Q: What does PBE give for the platinum Σ5(310) tilt boundary with bismuth as a segregated impurity?
A: The EGB is -0.297 J/m², the solute segregation energy is -1.86 eV per solute and the energy of segregation of the least tightly bound solute is -1.86 eV.

Q: What does our DFT code (PBEsol) give for Ge: germanium with 1 As added and 2 Ge removed, in charge state +1, structure 83e9fd?
A: The net change in energy since the start is -0.03 eV.

Q: What does HSE06 give for K3Cu3As2 (space group R-3m)?
A: The calculated lowest direct bandgap is 2.06 eV.

Task: estimate the r2SCAN result for a (011) slab of B19 IrMo.
Answer: work function φ 4.63 eV

Q: What does HSE06+D3 give for orthorhombic RbGeON (space group Pca2_1) (spin polarization neglected)?
A: The calculated band gap is 4.56 eV.

Task: estimate the r2SCAN result for triclinic Mo12Ru6SnSe24 (space group P-1).
Answer: ρ_calc 6.74 g/cc, decomposition energy (negative if stable) 44 meV/atom, cohesive energy (E_coh) 4.55 eV per atom and Fermi-level density of states 0.27 per eV per atom

Q: What does r2SCAN+rVV10 give for trigonal TiTeS (space group P3m1)?
A: The enthalpy of formation is -1.18 eV per atom.

Q: What does r2SCAN give for B2 CdAu?
A: The ρ_calc is 13.65 g/cc, the decomposition energy (negative if stable) is 5 meV/atom, the cohesive energy (E_coh) is 2.46 eV per atom and the Fermi-level density of states is 0.24 per eV per atom.
Experimentally, CdAu (trigonal, P31m) has a density of 14.02 g/cm³ (298 K, X-ray density, X-ray diffraction).

Q: What does PBE give for Ca2Ir (space group I4/mcm)?
A: The ρ_calc is 5.91 g/cc, the decomposition energy (negative if stable) is 26 meV/atom, the cohesive energy (E_coh) is 4.01 eV per atom and the Fermi-level density of states is 0.58 per eV per atom.

Q: What does r2SCAN give for triclinic AlLi3Se3 (space group P1)?
A: The enthalpy of formation is -1.30 eV per atom.

Task: estimate the HSE06 result for cubic La3SbS3 (space group P2_13).
Answer: calculated band gap 1.49 eV

Q: What does our DFT code (PBEsol) give for HfO2: monoclinic HfO2 with 1 C and 1 F added, and 3 O removed, in charge state −1, structure a7b110?
A: The net change in energy since the start is -0.70 eV.

Q: What does r2SCAN give for orthorhombic Re2YBC (space group Cmcm)?
A: The mean atomic volume is 13.7 Å³ per atom.

Task: estimate the VASP (PBEsol with hybrid band edges) result for WS2 grown at 900 °C (anion share 0.5) with Ta at a doping level of 10^19 cm⁻³.
Answer: base-10 logarithm of the hole concentration per cm³ 17.64, log₁₀ of the solubility C_sol in cm⁻³ 20.51 and supersaturation Δμ -0.799 eV

Task: estimate the PBE result for the (10-10) surface of BaNi (space group P63/mmc) (no spin).
Answer: work function φ 2.00 eV

Task: estimate the r2SCAN+rVV10 result for monoclinic MoCrO6 (space group C2).
Answer: ρ_calc 3.43 g/cc, decomposition energy (negative if stable) 88 meV/atom and cohesive energy (E_coh) 5.16 eV per atom

Task: estimate the DFT code (PBE, five facets) result for TaC (B1) at carbon richness 0.2.
Answer: A_{100}/A_total 98.4 %, Φ_avg 3.63 eV and average surface stress σs 4.44 N/m

Q: What does r2SCAN give for orthorhombic ZnBa2Sb2 (space group Ibam)?
A: The calculated band gap is 0.61 eV.

Q: What does r2SCAN give for tetragonal MgTl2Cl4 (space group I4/mmm)?
A: The calculated band gap is 4.27 eV.

Q: What does r2SCAN+rVV10 give for a (110) slab of cubic In3YTe4 (space group Pm-3m)?
A: The work function φ is 4.39 eV.

Task: estimate the r2SCAN result for triclinic Sr3H10B2F2 (space group P-1).
Answer: ρ_calc 2.96 g/cc, decomposition energy (negative if stable) -1 meV/atom and cohesive energy (E_coh) 3.67 eV per atom

Q: What does r2SCAN give for monoclinic PuBiBa2O6 (space group C2/m)?
A: The enthalpy of formation is -2.70 eV per atom.

Task: estimate the PBEsol with the dimer method result for Tl knocked out of GaAs at +2.5% strain.
Answer: recombination barrier 0.0984 eV

Q: What does PBE give for a (110) slab of orthorhombic PtNb (space group Cmcm)?
A: The work function φ is 4.19 eV.

Task: estimate the r2SCAN result for the (0001) surface of W2N3 (space group P63/mmc).
Answer: surface energy γ 0.05 J/m²

Q: What does r2SCAN+rVV10 give for monoclinic Pb2TlBrCl6 (space group C2/m)?
A: The enthalpy of formation is -1.17 eV per atom.

Task: estimate the PBE result for tetragonal CoSc2 (space group I4/mcm).
Answer: total magnetic moment per atom 0.00 μ_B/atom

Q: What does r2SCAN give for the (001) surface of RhPt4SnP (space group P4/mmm)?
A: The work function φ is 5.58 eV.

Q: What does r2SCAN give for orthorhombic BiBeZr (space group Cmcm)?
A: The mean atomic volume is 21.9 Å³ per atom.

Task: estimate the DFT code (PBEsol) result for Si: the Si(001) surface with 1 C, 1 Si, 1 Sn and 2 H added, structure 3de4c7.
Answer: net change in energy since the start -2.56 eV

Task: estimate the r2SCAN+rVV10 result for orthorhombic Ag2Cs2IBr3 (space group Amm2).
Answer: ρ_calc 5.07 g/cc, decomposition energy (negative if stable) 14 meV/atom and cohesive energy (E_coh) 2.92 eV per atom

Task: estimate the LDA result for cubic AcTe (space group Pm-3m).
Answer: total magnetic moment per atom 0.00 μ_B/atom